crystal	symmetry	method	remark	ThSiSe–ThGeSe mixing energy (I4/mmm endmembers as reference) [meV atom⁻¹]
Th4SiGe3Se4	C2/m	MACE-MPA-0 (machine-learned potential)	doubtful: the cell and its end members may not have kept one structure	-1.594
Th2SiGeSe2	No. 71	PBEsol	doubtful: the cell and its end members may not have kept one structure	2.782